First-principles data

Calculations on an O atom (bonded to 1 In, 1 Ga and 2 Zn at 1.90 to 2.23 Å) in InGaZnO₄ in a low-density amorphous state at 4.75 g/cm³ (defect-free, melt-quenched sample 2) with LAK on r2SCAN geometries (remark: such values missed their lab check; a learned potential made the glass) yield a ¹⁷O NMR quadrupolar coupling parameter C_Q of 1.79 MHz.